DFT results

Crystal; Space group; Theory; Remark; Formation energy [eV/atom]
NaPS3; C2/m; rev-vdW-DF2; doubtful: it includes the strain energy of another functional's geometry; -0.66
Hf2TaGeO8; Pmm2; PBE; doubtful: it includes the strain energy of another functional's geometry; -2.74